Calculated properties

Task: estimate the Stillinger-Weber (force field) result for Cd₄S₂SeTe (space group #156).
Answer: lowest optical phonon at the zone centre (negative if imaginary) 47.73 cm⁻¹

Q: What does MACE-MPA-0 (machine-learned potential) give for Ti4InC2O (space group P-6m2)?
A: The lowest optical phonon at the zone centre (negative if imaginary) is 67.24 cm⁻¹.

Task: estimate the PBEsol result for MgPbSSe (space group #160) (uniaxial strain ∥ [0001]: +2.4%, transverse dimensions constant).
Answer: lowest optical phonon at the zone centre (negative if imaginary) 69.24 cm⁻¹

Q: What does PBEsol give for ZnMnO₃ (space group #63)?
A: The lowest optical phonon at the zone centre (negative if imaginary) is -74.22 cm⁻¹.

Task: estimate the PBEsol result for C15 ZrCo₂ (space group #227) ((001) biaxial strain, ε = +1.5%).
Answer: lowest optical phonon at the zone centre (negative if imaginary) 101.7 cm⁻¹

Task: estimate the rev-vdW-DF2 result for BaSrSbCl (space group #160).
Answer: lowest optical phonon at the zone centre (negative if imaginary) 78.19 cm⁻¹

Task: estimate the SevenNet-0 (machine-learned potential) result for Zr₄C₃O (space group #166).
Answer: lowest optical phonon at the zone centre (negative if imaginary) 92.96 cm⁻¹

Task: estimate the EAM (force field) result for Pt₂PdNi₃ (space group #10).
Answer: lowest optical phonon at the zone centre (negative if imaginary) 56.21 cm⁻¹

Task: estimate the r2SCAN result for Ta2VFe3 (space group R-3m) (remark: doubtful).
Answer: lowest optical phonon at the zone centre (negative if imaginary) 143.4 cm⁻¹

Task: estimate the SevenNet-0 (machine-learned potential) result for Zr2PdSi2 (space group P4/mbm).
Answer: lowest optical phonon at the zone centre (negative if imaginary) 47.58 cm⁻¹

Task: estimate the PET-OMat-S (machine-learned potential) result for Ni₅CuIn₂ (space group #166).
Answer: lowest optical phonon at the zone centre (negative if imaginary) 64.53 cm⁻¹

Q: What does SevenNet-0 (machine-learned potential) give for KLiCdSe₂ (space group #12)?
A: The lowest optical phonon at the zone centre (negative if imaginary) is 36.97 cm⁻¹.

Q: What does EAM (force field) give for ZrTa₂Fe₃ (space group #123)?
A: The lowest optical phonon at the zone centre (negative if imaginary) is 81.49 cm⁻¹.

Task: estimate the PET-OMAD-S (machine-learned potential) result for Hf2InN (space group R3m).
Answer: lowest optical phonon at the zone centre (negative if imaginary) 71.37 cm⁻¹

Q: What does PET-OMat-S (machine-learned potential) give for Mo3Re5 (space group P4/mmm)?
A: The lowest optical phonon at the zone centre (negative if imaginary) is -102.5 cm⁻¹.

Q: What does AM05 give for AuCu3-type YSn₃?
A: The lowest optical phonon at the zone centre (negative if imaginary) is 75.08 cm⁻¹.

Q: What does SevenNet-0 (machine-learned potential) give for TiMo6Cr (space group Cmmm)?
A: The lowest optical phonon at the zone centre (negative if imaginary) is 94.70 cm⁻¹.

Q: What does r2SCAN give for Ni₆CoSi₇ (space group #123)?
A: The lowest optical phonon at the zone centre (negative if imaginary) is 45.55 cm⁻¹.

Q: What does PET-OMat-S (machine-learned potential) give for BAl3N2As2 (space group Cmm2)?
A: The lowest optical phonon at the zone centre (negative if imaginary) is -138.3 cm⁻¹.

Task: estimate the PBEsol result for Pb₃Be₂S₅ (space group #139).
Answer: lowest optical phonon at the zone centre (negative if imaginary) -366.1 cm⁻¹

Task: estimate the HSE06 result for TaAg₆Sb (space group #123) (remark: doubtful: it relaxed to a cell whose proportions differ from the given one's by over 8%).
Answer: lowest optical phonon at the zone centre (negative if imaginary) 49.46 cm⁻¹

Q: What does r2SCAN give for Ca₂CrAs₃ (space group #2)?
A: The lowest optical phonon at the zone centre (negative if imaginary) is 62.82 cm⁻¹.

Task: estimate the PET-OMat-S (machine-learned potential) result for ZrAgGe₂ (space group #129).
Answer: lowest optical phonon at the zone centre (negative if imaginary) 73.39 cm⁻¹

Task: estimate the CHGNet 0.3.0 (machine-learned potential) result for GeSi₇ (space group #121).
Answer: lowest optical phonon at the zone centre (negative if imaginary) 144.2 cm⁻¹